Within r2SCAN, NbW4Mo5 (P4/mmm) (under uniaxial strain of -1% in the [001] direction) is found to have a V/N of 15.9 Å^3/atom. Li2ZnBr2I2 (P1) was studied in PBEsol, where its V/N equals 30.0 Å^3/atom. Within rev-vdW-DF2, SnTe2 (P63mc) ((0001)-plane biaxial strain: -2%) (remark: doubtful: it relaxed to a cell whose proportions differ from the given one's by over 8%) is found to have a V/N of 30.9 Å^3/atom. Within CHGNet 0.3.0 (machine-learned potential), Bi2RuFeO6 (P4/mmm) (P = 20 GPa) is found to have a V/N of 11.4 Å^3/atom. WCl3Br (C2/m) (P = 0.5 GPa) was studied in r2SCAN+D3(BJ), where its V/N equals 23.8 Å^3/atom. HfNbSe3Te (Pm) was studied in rVV10, where its V/N equals 25.3 Å^3/atom. Within r2SCAN, Hf4NiPd7Al4 (P-43m) is found to have a V/N of 16.0 Å^3/atom. RaBi2O6 (P-31m) was studied in HSE06, where its V/N equals 18.0 Å^3/atom.